Simulation summary

At the HISS level, a single F-for-O substitution in a low-density model of amorphous InGaZnO₄ at 5.24 g/cm³ (at the oxygen site bound to gallium at 1.86 and 1.90 Å and to zinc at 2.03 and 2.27 Å prior to defect formation) (remark: a learned potential made the glass; not checked against measurements; one site in one model; includes a lasting rearrangement of the glass) shows a Fermi level, counted upwards from the conduction band minimum, at which the ion takes two electrons and parts into a neutral O vacancy and a distant ion (charge +1) of 0.34 eV.